With r²SCAN, we obtain for BaAu$_{3}$Si$_{2}$ (C2/m) a stiffness matrix element C$_{46}$ of -20.4 GPa. With r²SCAN, we obtain for Y3Ag3Zn8 (Immm) a stiffness matrix element C$_{11}$ of 144 GPa, a stiffness matrix element C$_{12}$ of 76.4 GPa, a stiffness matrix element C$_{13}$ of 43.6 GPa, a stiffness matrix element C$_{22}$ of 115 GPa, a stiffness matrix element C$_{23}$ of 67.8 GPa and a stiffness matrix element C$_{33}$ of 147 GPa. With r2SCAN+rVV10, we obtain for Cs3LiCu2Br8 (P-3m1) a local magnetic moment on Cu of 0.48 μ_B. Calculations on SrBi$_{4}$S$_{7}$ (Cm) with r2SCAN+rVV10 yield a ρ$_{calc}$ of 6.02 g/cm³.